DFT results

r2SCAN predicts that the recoil ejection of SiCl3 from the surface of Si(111), with one H on each top Si atom, then modified (added HCl: 2.6 per nm²) (kick along the outward normal to the group SiCl3 as a whole, which has 1 Si-Si bond to the surface and whose Si lies 0.82 Å below the highest atom, 1.15 nm² cell at 0 K) (remark: Bader's method divides the host's own bonds unreliably) has a Bader effective charge of the struck silicon atom before momentum transfer of 1.85 e and a mean Bader charge on the bonded Si neighbors before the kick of 0.08 e.